Calculated properties

Formula  Space group  Case  Method  Remark  Result  lab value
tetragonal Zn₂CuTi₃  P4mm, No. 99  -  PBEsol  -  min. optical phonon freq. at Γ (imag. as negative) 103.3 cm^-1  -
orthorhombic TiZn₂O₄  Imma, No. 74  -  HISS  -  min. optical phonon freq. at Γ (imag. as negative) 65.99 cm^-1  -
Cs2TeCl4I2  I4/mmm  at 4.5 GPa  r2SCAN  -  min. optical phonon freq. at Γ (imag. as negative) 32.55 cm^-1; mean clamped-ion dielectric constant 5.056; directionally averaged long-wavelength refractive index 2.249  -
rhombohedral LaCaS₂  R-3m, No. 166  -  PET-OMat-S (machine-learned potential)  -  min. optical phonon freq. at Γ (imag. as negative) 135.1 cm^-1  -
chalcopyrite CuInS2  I-42d  -  HSE06  -  min. optical phonon freq. at Γ (imag. as negative) 71.26 cm^-1  -
rhombohedral Al₂In₂As₃Sb  R3m, No. 160  -  PBEsol  -  min. optical phonon freq. at Γ (imag. as negative) 28.88 cm^-1  -
tetragonal ZnAgAu₂  P4/mmm, No. 123  external pressure of 16 GPa  PBEsol  -  min. optical phonon freq. at Γ (imag. as negative) 80.25 cm^-1  -
tetragonal In₄AgNi  P4/mmm, No. 123  -  PET-OMat-S (machine-learned potential)  -  min. optical phonon freq. at Γ (imag. as negative) 69.19 cm^-1  -
AlB2-type ScB₂  -  +1.6% equibiaxial strain in (0001), other strain components zero  LDA  -  min. optical phonon freq. at Γ (imag. as negative) 416.5 cm^-1  -
rhombohedral MnNa₃H₆  R-3, No. 148  (11-20) biaxial strain, ε = -3.6%  r2SCAN  -  min. optical phonon freq. at Γ (imag. as negative) 110.0 cm^-1  -
rhombohedral AlBN₂  R3m, No. 160  external pressure of 1.5 GPa  PBEsol  -  min. optical phonon freq. at Γ (imag. as negative) 300.8 cm^-1; mean phonon thermal conductivity κph at a temperature of 300 K 35.15 W/(m K); lattice thermal conductivity κ⊥ (normal to c) at 300 K 31.35 W/(m K); orientation-averaged phonon thermal conductivity at 300 K for isotopically pure material 35.61 W/(m K)  -
cubic PdYLiGe  F-43m, No. 216  -  PET-OMat-S (machine-learned potential)  -  min. optical phonon freq. at Γ (imag. as negative) 126.8 cm^-1; mean phonon thermal conductivity κph at a temperature of 300 K 2.039 W/(m K); orientation-averaged phonon thermal conductivity at 300 K for isotopically pure material 2.084 W/(m K)  -
KNbO3  Amm2  -  r2SCAN+D3(BJ)-ATM  -  min. optical phonon freq. at Γ (imag. as negative) -48.33 cm^-1; mean clamped-ion dielectric constant 4.956; directionally averaged long-wavelength refractive index 2.226  electronic permittivity = 4.69, refractive index = 2.33 (at 633 nm)
orthorhombic Sn₂Pd  Pnnm, No. 58  -  HSE06  -  min. optical phonon freq. at Γ (imag. as negative) 43.38 cm^-1  -
tetragonal ordered AlP₀.₅As₀.₅  I-42d, No. 122  -  GFN1-xTB (tight binding)  -  min. optical phonon freq. at Γ (imag. as negative) 82.42 cm^-1  -
double perovskite WCa₃O₆  -  (100) biaxial strain, ε = +2.4%  HSE06  -  min. optical phonon freq. at Γ (imag. as negative) 69.01 cm^-1  -
chalcopyrite GaCuSe₂  -  (100) biaxial strain, ε = -0.5%  PBEsol  -  min. optical phonon freq. at Γ (imag. as negative) 62.36 cm^-1  -
cubic CdPt₄Ba  F-43m, No. 216  (001) biaxial strain, ε = +1%  HSE06  -  min. optical phonon freq. at Γ (imag. as negative) 60.32 cm^-1  -
Pt2Si  I4/mmm  +5.4% shear strain between [110] and [001]  PBEsol  -  min. optical phonon freq. at Γ (imag. as negative) 136.2 cm^-1  -
monoclinic C₆N₄  P2₁/c, No. 14  external pressure of 1.5 GPa  HSE06+D3(BJ)  -  min. optical phonon freq. at Γ (imag. as negative) 47.12 cm^-1  -
orthorhombic InZn₂LaGe  Imm2, No. 44  -  PET-MAD-S 1.6 (machine-learned potential)  -  min. optical phonon freq. at Γ (imag. as negative) 49.96 cm^-1  -
rhombohedral Ga₄In₃P₄As₃  R3m, No. 160  -  PET-OMat-S (machine-learned potential)  -  min. optical phonon freq. at Γ (imag. as negative) 30.30 cm^-1  -
rhombohedral BiNa₂LiBr₆  R3, No. 146  -  PET-MAD-S 1.6 (machine-learned potential)  -  min. optical phonon freq. at Γ (imag. as negative) 36.16 cm^-1  -
orthorhombic CdAuCsSe₂  Cmme, No. 67  -  PBEsol  -  min. optical phonon freq. at Γ (imag. as negative) 29.25 cm^-1; mean clamped-ion dielectric constant 6.001; directionally averaged long-wavelength refractive index 2.450  -
orthorhombic ZnPd₄La  Cmmm, No. 65  (100) biaxial strain, ε = -3%  PBEsol  -  min. optical phonon freq. at Γ (imag. as negative) 55.68 cm^-1  -
tetragonal CuCaO₂  P4/mmm, No. 123  uniaxially strained by -2% along [100]  SevenNet-0 (machine-learned potential)  -  min. optical phonon freq. at Γ (imag. as negative) 96.62 cm^-1  -
ScPS  P4/nmm  -  PBEsol  doubtful  min. optical phonon freq. at Γ (imag. as negative) -211.4 cm^-1  -
rhombohedral Zn₃Cd₂S₂Te₃  R3m, No. 160  external pressure of 1.5 GPa  r2SCAN  -  min. optical phonon freq. at Γ (imag. as negative) 23.63 cm^-1  -
orthorhombic Cu₃La₂Ge  Pmm2, No. 25  -  PET-MAD-S 1.6 (machine-learned potential)  -  min. optical phonon freq. at Γ (imag. as negative) 66.88 cm^-1  -
CsCd4As3  P4/mmm  -  PBEsol  -  min. optical phonon freq. at Γ (imag. as negative) 23.26 cm^-1; mean phonon thermal conductivity κph at a temperature of 300 K 0.851 W/(m K); lattice thermal conductivity κ⊥ (normal to c) at 300 K 1.081 W/(m K); c-axis phonon thermal conductivity κph at T = 300 K 0.392 W/(m K); orientation-averaged phonon thermal conductivity at 300 K for isotopically pure material 0.853 W/(m K)  -
orthorhombic AuPtRhMg  Pmmm, No. 47  -  r2SCAN  -  min. optical phonon freq. at Γ (imag. as negative) 81.83 cm^-1  -
stannite CdCu₂GeS₄  -  -  PBEsol  -  min. optical phonon freq. at Γ (imag. as negative) 58.95 cm^-1  -